First-principles data

DD-RSH-CAM gives C6Al2Cl10N2S4 [P-1] (2 GPa) a theoretical electronic band gap of 2.28 eV.

DFT-HSE06 predicts that NaPuCO5 [P6_3/mmc] has a highest spin moment of any atom of 2.429 μB.

GAM predicts that TiCuB [P-3m1] has a mean atomic volume of 11.8 Å^3/atom.

PBEsol+D3 predicts that Au2InBi [P4/mmm] (uniaxially strained by -2.25% along [100]) has a density of states within about 0.2 eV of the Fermi energy of 0.439 states/eV per atom.

SevenNet-0 (machine-learned potential) predicts that Nb2Ga3 [Cmcm] has a formation energy per atom of -0.18 eV atom⁻¹.

PET-OMat-S+D3(BJ) (machine-learned potential) predicts that BaFeTeO6 [P312] has a B_0 of 90 GPa.

DFT-PBEsol predicts that TaW2Al6 [C222] has a mean atomic volume of 15.6 Å^3/atom.

rVV10 predicts that NbW2S3Te3 [Cm] has a density of states within about 0.2 eV of the Fermi energy of 0.425 states/eV per atom.